Simulation summary

Within r2SCAN meta-GGA, the (100) surface of CaAlSi (I41md) (12.6 Å film) is found to have a mean distance to the nearest neighbour of 2.666 Å, a distance between the film's outermost nuclei of 11.16 Å and a shortest distance between two atoms of 2.397 Å.
A (110) surface slab of La5CS4 (about 13 Å thick ({210} on the underlying cubic axes), with Gd for the outermost La) was studied in DFT (PBEsol), where its mean distance to the nearest neighbour equals 2.696 Å, its height between the outermost atoms equals 11.44 Å and its distance from a replaced site to the nearest atom of the rest of the film equals 2.292 Å.
a (10-10)-oriented Ba7Sr4Ca surface (P-3m1, trigonal) (17.5 Å film) was studied in r2SCAN meta-GGA, where its mean distance to the nearest neighbour equals 4.153 Å, its distance between the film's outermost nuclei equals 16.10 Å and its shortest distance between two atoms equals 4.044 Å.
a (110)-oriented Mg3ZrAu2 surface (Pmc21, orthorhombic) (4.0 Å film) was studied in DFT (PBEsol), where its mean distance to the nearest neighbour equals 2.724 Å, its distance between the film's outermost nuclei equals 3.306 Å and its shortest distance between two atoms equals 2.631 Å.
The (100) surface of SrMgSn (Pnma) (12.1 Å film) was studied in r2SCAN meta-GGA, where its mean distance to the nearest neighbour equals 3.043 Å, its distance between the film's outermost nuclei equals 11.51 Å and its shortest distance between two atoms equals 2.776 Å.
Within r2SCAN meta-GGA, a (11-20)-oriented CaZrO3 surface (R3c, rhombohedral) (8.4 Å film) is found to have a mean distance to the nearest neighbour of 2.084 Å, a distance between the film's outermost nuclei of 7.453 Å and a shortest distance between two atoms of 1.940 Å.
a (100)-oriented Ti3AuAl2 surface (Cmmm, orthorhombic) (3.9 Å film) was studied in r2SCAN meta-GGA, where its mean distance to the nearest neighbour equals 2.677 Å, its distance between the film's outermost nuclei equals 2.081 Å and its shortest distance between two atoms equals 2.623 Å.
Within DFT (PBEsol), a (010) surface slab of K2NaGaAs2 (about 7 Å thick, with Cs for the outermost K) is found to have a mean distance to the nearest neighbour of 2.903 Å, a height between the outermost atoms of 5.676 Å and a distance from a replaced site to the nearest atom of the rest of the film of 3.429 Å.
A (11-20) film of CuFeSb (about 8 Å thick, with Au for the outermost Cu) was studied in DFT (PBEsol), where its mean distance to the nearest neighbour equals 2.502 Å, its height between the outermost atoms equals 7.108 Å and its distance from a replaced site to the nearest atom of the rest of the film equals 2.559 Å.
a (110)-oriented Ba2Sn3O8 surface (C2/m, monoclinic) (17.1 Å film) was studied in HSE06 hybrid DFT, where its mean distance to the nearest neighbour equals 2.117 Å, its distance between the film's outermost nuclei equals 15.14 Å and its shortest distance between two atoms equals 1.929 Å.
Within DFT (PBEsol), the (110) surface of Ca2Zn3Ge (Pmc21) (11.4 Å film) is found to have a mean distance to the nearest neighbour of 2.679 Å, a distance between the film's outermost nuclei of 10.31 Å and a shortest distance between two atoms of 2.426 Å.
Within r2SCAN meta-GGA, a (100)-oriented La3Fe2B2N3 surface (I4/mmm, tetragonal) (5.5 Å film) is found to have a mean distance to the nearest neighbour of 1.975 Å, a distance between the film's outermost nuclei of 3.757 Å and a shortest distance between two atoms of 1.365 Å.
a (001)-oriented Co4InO8 surface (F-43m, cubic) (8.1 Å film) was studied in r2SCAN meta-GGA, where its mean distance to the nearest neighbour equals 1.871 Å, its distance between the film's outermost nuclei equals 6.337 Å and its shortest distance between two atoms equals 1.810 Å.
a (11-20)-oriented Cs2K2CdP2 surface (R-3m, rhombohedral) (14.4 Å film) was studied in HSE06 hybrid DFT, where its mean distance to the nearest neighbour equals 2.984 Å, its distance between the film's outermost nuclei equals 12.19 Å and its shortest distance between two atoms equals 2.400 Å.
Within r2SCAN meta-GGA, a (10-10)-oriented La2Pd6Al surface (P-3m1, trigonal) (9.9 Å film) is found to have a mean distance to the nearest neighbour of 2.574 Å, a distance between the film's outermost nuclei of 8.233 Å and a shortest distance between two atoms of 2.434 Å.
Within r2SCAN meta-GGA, the (110) surface of Li2CaGe (Fm-3m) (9.3 Å film) is found to have a mean distance to the nearest neighbour of 2.757 Å, a distance between the film's outermost nuclei of 10.09 Å and a shortest distance between two atoms of 2.520 Å.